Simulation summary

| crystal | symmetry | functional | remark | result |
|---|---|---|---|---|
| KAu2AsS4 | I222 | r2SCAN+rVV10 | - | electron mass (along c) 0.94 m_e; electron mass (along b) 1.1 m_e; electron mass (along a) 2.1 m_e |
| orthorhombic Ca2Ni5Cu5 | Pmmm, #47 | r2SCAN meta-GGA | - | resistivity times mean free path along worst axis 23.7 ×10⁻¹⁶ Ω m² |
| CrB-type YGe | Cmcm, #63 | r2SCAN meta-GGA | metallic, and in good metals electrons carry most of the heat | electronic thermal conductivity by Wiedemann Franz at 300 K 26 W/(m K); bulk over shear modulus 1.43; longitudinal sound speed 5.28 km/s; transverse sound speed 3.18 km/s; mean sound speed 3.52 km/s; Debye temperature 370 K; minimum lattice thermal conductivity 0.81 W/(m K) |
| tetragonal YRuCuGe2 | I-4m2, #119 | r2SCAN meta-GGA | - | states at the Fermi level 0.50 per eV per atom |
| rhombohedral lanthanum magnesium titanate | R-3, #148 | r2SCAN meta-GGA | - | energy above hull 6 meV/atom; cohesive energy 6.69 eV/atom; density 6.10 g/cm³ |
| monoclinic Sc6AsN2S3 | C2/m, #12 | r2SCAN meta-GGA | metallic, and in good metals electrons carry most of the heat | bulk over shear modulus 1.40; longitudinal sound speed 7.52 km/s; transverse sound speed 4.54 km/s; mean sound speed 5.02 km/s; Debye temperature 593 K; minimum lattice thermal conductivity 1.5 W/(m K) |
| Zr3In3Al2 | P-62m | r2SCAN meta-GGA | - | energy of formation -0.40 eV per atom |
| tetragonal ScFeRh4Ga2 | P4/mmm, #123 | r2SCAN meta-GGA | - | plasma frequency 1.81 eV; rms Fermi velocity 2.97 ×10⁵ m/s; resistivity times mean free path 49.0 ×10⁻¹⁶ Ω m²; lowest plasma frequency 1.58 eV; highest plasma frequency 1.92 eV; resistivity times mean free path along best axis 42.5 ×10⁻¹⁶ Ω m² |
| orthorhombic Ti4NbCo3 | Pmmm, #47 | r2SCAN meta-GGA | - | mean interband ε2 from 800 to 2500 nm 36 |
| orthorhombic Mn5Co6Si | Immm, #71 | r2SCAN meta-GGA | - | mean Bader basin volume (Mn) 10.3 Å³; mean Bader basin volume (Co) 12.0 Å³; mean Bader basin volume (Si) 11.9 Å³ |
| cubic ZrMnNi4 | F-43m, #216 | r2SCAN meta-GGA | metallic, and in good metals electrons carry most of the heat | bulk over shear modulus 2.02; longitudinal sound speed 6.05 km/s; transverse sound speed 3.30 km/s; mean sound speed 3.68 km/s; Debye temperature 469 K; minimum lattice thermal conductivity 1.3 W/(m K) |
| rhombohedral RaSrTe2 | R-3m, #166 | r2SCAN+rVV10 | - | electron density of states mass 0.95 m_e; effective density of conduction states at 300 K 2.3e+19 per cm³; distance to the next conduction band 2.13 eV; hole mass 0.75 m_e; hole density of states mass 0.93 m_e; effective density of valence states at 300 K 2.2e+19 per cm³ |
| Li7AsN4 | P42/nmc | r2SCAN meta-GGA | - | field gradient Vzz (As) 0.57 ×10²¹ V/m²; field gradient's asymmetry (As) 0.00; quadrupole coupling size (As) 4.28 MHz; highest NQR line (As) 2.14 MHz; field gradient Vzz (N) 6.17 ×10²¹ V/m²; field gradient's asymmetry (N) 0.28 |
| tetragonal PtAuIn4 | P4/mmm, #123 | r2SCAN meta-GGA | - | nearest neighbours (Pt–In) 2.78 Å; nearest neighbours (Au–In) 2.84 Å |
| rhombohedral CsAmI6 | R-3m, #166 | r2SCAN+rVV10 | - | calculated band gap with spin-orbit coupling 0.00 eV |
| rhombohedral LaRh3Si7 | R-3c, #167 | r2SCAN meta-GGA | - | reflectance (450 nm) 52 %; reflectance (550 nm) 49 %; reflectance (633 nm) 48 %; reflectance (650 nm) 48 % |
| tetragonal ordered CoIn0.2Ga0.8 | P4/mmm, #123 | r2SCAN + spin-orbit coupling | - | magnetic anisotropy constant 0.43 MJ/m³; magnetic anisotropy energy 0.067 meV per magnetic atom |
| triclinic C3H12N12O3 | P-1, #2 | r2SCAN + spin-orbit coupling | - | valence spin splitting 0.00 meV; valence spin splitting coefficient α 0.00 eV Å; conduction spin splitting 0.00 meV; conduction spin splitting coefficient α 0.00 eV Å |
| tetragonal Zr2TaRh | P4/mmm, #123 | r2SCAN meta-GGA | - | mean Bader charge (Zr) 1.21 e; mean Bader charge (Ta) -0.85 e; mean Bader charge (Rh) -1.56 e |
| cubic dicobalt arsenide | Fm-3m, #225 | r2SCAN meta-GGA | - | electrons per atom (filled shells, Co 3d) 8.0; band centre from the Fermi level (filled shells, Co 3d) -1.54 eV; electrons per atom (filled shells, As 4s) 1.6; band centre from the Fermi level (filled shells, As 4s) -12.63 eV; electrons per atom (filled shells, As 4p) 3.7; band centre from the Fermi level (filled shells, As 4p) -5.09 eV |
| tetragonal CrPdAl2 | P4/mmm, #123 | r2SCAN meta-GGA | - | unscreened plasma energy of free electrons 4.27 eV; least unscreened plasma energy over polarisations 2.73 eV; lowest plasmon 17.85 eV; sunlight absorbed by an opaque piece 50 %; daylight through a 10 nm film 27 %; width of hyperbolic range 0.00 eV |
| monoclinic CuAl | Cm, #8 | r2SCAN meta-GGA | - | plasma frequency 5.30 eV; rms Fermi velocity 8.43 ×10⁵ m/s; resistivity times mean free path 16.8 ×10⁻¹⁶ Ω m²; lowest plasma frequency 4.83 eV; highest plasma frequency 5.67 eV; resistivity times mean free path along best axis 14.3 ×10⁻¹⁶ Ω m² |
| monoclinic Y4TeSeS2 | P2/m, #10 | HSE06 hybrid DFT | - | calculated band gap 0.00 eV |
| Sr2ScSb2 | Ibam | r2SCAN+rVV10 | - | electrons per atom (filled shells, Sc 3d) 1.9; band centre from the valence band top (filled shells, Sc 3d) -1.66 eV; electrons per atom (filled shells, Sb 5s) 1.7; band centre from the valence band top (filled shells, Sb 5s) -9.39 eV; electrons per atom (filled shells, Sb 5p) 4.6; band centre from the valence band top (filled shells, Sb 5p) -2.50 eV |
| orthorhombic MnSbO2(PO4) | Pbcn, #60 | r2SCAN+U | - | quadrupole coupling size (Sb) 140 MHz; highest NQR line (Sb) 37.8 MHz; field gradient Vzz (P) -4.43 ×10²¹ V/m²; field gradient's asymmetry (P) 0.10 |
| Y2CoCu | Amm2 | r2SCAN meta-GGA | - | net moment 0.15 μB per atom |
| KGdTe2O8 | Cmcm | HSE06 hybrid DFT | - | calculated least direct gap 3.77 eV; calculated band gap with spin-orbit coupling 3.42 eV |
| monoclinic C8H16CaO9P2 | C2/c, #15 | r2SCAN+rVV10 shifted to the HSE06 gap | - | onset of direct absorption at 1 per μm 5.16 eV; calculated onset above band gap 0.00 eV; onset of direct absorption at 10 per μm 5.39 eV; direct absorption at 589 nm 0.00 per μm; efficiency of an ideal solar cell 0.5 μm thick by direct absorption 0.0 % |
| monoclinic C4H6N4O | P2_1/c, #14 | r2SCAN+rVV10 | - | shear modulus 9.0 GPa; Young's modulus 23.8 GPa; Poisson ratio 0.31; density 1.51 g/cm³; hydrostatic bulk modulus 20.3 GPa; universal anisotropy index 2.0 |
| orthorhombic Sr4InSnN2 | Amm2, #38 | r2SCAN+rVV10 | - | mean Bader charge (Sr) 1.34 e; mean Bader charge (In) -0.57 e; mean Bader charge (Sn) -0.93 e; mean Bader charge (N) -1.94 e |
| tetragonal Ba3Sc2O5Se | P4/mmm, #123 | r2SCAN + spin-orbit coupling | - | valence spin splitting 0.00 meV; valence spin splitting coefficient α 0.00 eV Å; conduction spin splitting 0.00 meV; conduction spin splitting coefficient α 0.00 eV Å |
| cubic Laves phase TaBe2 | - | r2SCAN meta-GGA | - | volume 11.5 Å³ per atom |